Calculated properties

Calculations on the lanthanum scandium tantalum oxide La2ScTaO7 [Cmmm, #65] with RPBE (remark: doubtful: it includes the strain energy of another functional's geometry) yield a formation enthalpy of -3.1 eV/atom.
Calculations on the lithium lanthanum silver oxide LiLa4AgO8 [Cmmm, #65] with r2SCAN (remark: doubtful: it includes the strain energy of another functional's geometry) yield a formation enthalpy of -2.8 eV/atom.
With PBE+D3, we obtain for pyrite-type SiP2 [Pa-3, #205] a formation enthalpy of -0.2 eV/atom.
Calculations on the bismuth ruthenium iron oxide Bi2RuFeO6 [R3, #146] with PBE (remark: doubtful: it includes the strain energy of another functional's geometry) yield a formation enthalpy of -1.2 eV/atom.